Calculated properties

Compound; Symmetry; Case; Functional; Remark; Electron effective mass m* [m0]
Ti₂PbBaO₆; No. 25; -1.6% isotropic strain within the (010) plane; GGA-PBE; doubtful: it relaxed to a cell whose proportions differ from the given one's by over 8%; 0.81
CdZn4O5; I-4m2; on the lattice of MgZn4O5; AM05; -; 0.12
MoWO₆; No. 25; +0.5% isotropic strain within the (010) plane; GGA-PBE; doubtful: the gap is so narrow that the bands may be inverted; 0.23
Al₃P₂As; No. 156; -; SCAN; -; 0.32